theta-Al2O3 (C2/m), Hf on Al's site next to N on O's site, charge -1, spin 1/2, on the Al site with 6 O at a mean 1.93 Å and the O site with 4 Al at a mean 1.93 Å, about Cs symmetry, nucleus: Al with 6 O at 1.80 to 1.97 Å, 3.06 Å from the atom with the most spin, mean of 2 alike by PBEsol on HSE06 geometries => quadrupole coupling constant C_Q(²⁷Al) -4.48 MHz, Voronoi atomic spin population ρ 0.011 electrons
2H-AlN, Hf–Mg defect pair (Hf_Al–Mg_Al), charge +1, spin 1/2, about Cs symmetry, nucleus: Al with 4 N at 1.87 to 1.91 Å, 1.91 Å from the atom with the most spin by r2SCAN on HSE06 geometries => quadrupole coupling constant C_Q(²⁷Al) 4.95 MHz, Voronoi atomic spin population ρ -0.004 electrons